Computed values

- adsorbate-free α-Al2O3(1-102), ordered monolayer of the carboxylic acid C11H5F17O2 (R-COOH → RCOO* + H*, R = 1H,1H,2H,2H-perfluorodecyl, H* on a surface anion), 2-molecule cell, 2.74 molecules/nm²: BEEF-vdW on rev-vdW-DF2 geometries (remark: not checked against measurements) ΔE_rxn per molecule (vs uncoated surface + gas, negative if favourable) -3.37 eV
- clean Al(111), ordered monolayer of the phosphonic acid C4H11O3P (R-PO(OH)2 → RPO3* + H2, R = butyl), 2-molecule cell, 4.15 molecules/nm²: r2SCAN+rVV10 on rev-vdW-DF2 geometries (remark: not checked against measurements; a thicker slab binds a little more weakly) ΔE_rxn per molecule (vs uncoated surface + gas, negative if favourable) -3.58 eV